Computed values

We ran r2SCAN+rVV10 on Ba₄AsS₂Br (P2/m, monoclinic) and found that its magnitude of the Br quadrupole coupling constant is 30.4 MHz and its highest nuclear quadrupole resonance frequency of bromine is 15.2 MHz.
We ran DFT-r2SCAN on Ta₂WCr (Fm3̄m, cubic) and found that its D(EF) with spin-orbit interaction is 0.89 per eV per atom and its atomization energy per atom with SOC is 6.50 eV per atom.
When YAuSi (P-6m2) is calculated with DFT-r2SCAN, the mean net atomic charge of Y from Bader analysis is 1.83 e, the mean net atomic charge of Au from Bader analysis is -1.72 e and the mean net atomic charge of Si from Bader analysis is -0.11 e.
When TlSr₂IO₆ (R3, rhombohedral) is calculated with DFT-r2SCAN, the computed spin-orbit-corrected direct band-gap energy is 2.99 eV.
When Fe₃(SO₄)₄·2H₂O (P2₁/c, monoclinic) is calculated with r2SCAN+U, the computed electronic band gap is 0.61 eV.
When Mg14CoVO16 (Pmmm) is calculated with DFT-HSE06, the maximum absolute local magnetic moment on Co (atomic-sphere integration) is 2.59 μB and the maximum absolute local magnetic moment on V (atomic-sphere integration) is 2.18 μB.
When K₂PbZn₂Se₄ (C2/m, monoclinic) is calculated with r2SCAN+rVV10, the mean net atomic charge of K from Bader analysis is 0.82 e, the mean net atomic charge of Pb from Bader analysis is 0.94 e, the mean net atomic charge of Zn from Bader analysis is 0.78 e and the mean net atomic charge of Se from Bader analysis is -1.03 e.
We ran DFT-r2SCAN on HoPtGa (Pnma, orthorhombic) and found that its Drude plasma frequency is 4.21 eV, its root mean square (RMS) electron velocity on the Fermi surface is 5.20 ×10⁵ m/s, its ρλ is 15.2 ×10⁻¹⁶ Ω m², its ħω_p,min is 3.48 eV, its highest plasma frequency ωp in any direction is 4.65 eV and its resistivity scaling figure of merit ρλ for the best axis is 12.1 ×10⁻¹⁶ Ω m².
When HfTa₃Mn₄ (P4/mmm, tetragonal) is calculated with DFT-r2SCAN, the Fermi-level DOS projected onto Hf 5d orbitals (per eV per Hf atom) is 0.17, the Fermi-level DOS projected onto Ta 5d orbitals (per eV per Ta atom) is 0.13 and the Fermi-level DOS projected onto Mn 3d orbitals (per eV per Mn atom) is 0.83.
We ran r2SCAN+rVV10 on AgTe₂Se₃ (I4/mmm, tetragonal) and found that its ρλ figure of merit along the worst transport axis is 38.6 ×10⁻¹⁶ Ω m².
When SrZn₂Si₂ (P4/nmm, tetragonal) is calculated with DFT-r2SCAN, the Drude plasma frequency is 4.96 eV, the root mean square (RMS) electron velocity on the Fermi surface is 10.2 ×10⁵ m/s, the ρλ is 22.0 ×10⁻¹⁶ Ω m², the ħω_p,min is 1.72 eV, the highest plasma frequency ωp in any direction is 5.96 eV and the resistivity scaling figure of merit ρλ for the best axis is 15.6 ×10⁻¹⁶ Ω m².
When TiFeAl₅ (P4/mmm, tetragonal) is calculated with DFT-r2SCAN, the 450 nm reflectance is 45 %, the 550 nm reflectance is 46 %, the 633 nm reflectance is 52 % and the 650 nm reflectance is 53 %.